Task: estimate the PBEsol on HSE06 geometries result for an O vacancy (charge +2; 4.3 Å into the amorphous SiO2 from the interface at the C face (000-1) of 4H-SiC; nearest its centre are O at 2.3 Å, O at 2.6 Å and Si at 2.7 Å) in a stack of nitrided SiO2/4H-SiC (polar faces) (remark: atoms' shifts narrowly missed their lab check; one small model of the interface; atoms move off their sites).
Answer: initial-state contribution to the defect-induced O 1s binding-energy shift of an atom 2.3 Å from the defect's center 2.08 eV, initial-state contribution to the defect-induced O 1s binding-energy shift of an atom 2.6 Å from the defect's center 2.08 eV, initial-state contribution to the defect-induced Si 2p binding-energy shift of an atom 2.7 Å from the defect's center 2.62 eV, initial-state contribution to the defect-induced O 1s binding-energy shift of an atom 2.7 Å from the defect's center 1.03 eV, initial-state contribution to the defect-induced O 1s binding-energy shift of an atom 2.8 Å from the defect's center 2.26 eV and initial-state contribution to the defect-induced O 1s binding-energy shift of an atom 2.9 Å from the defect's center 1.89 eV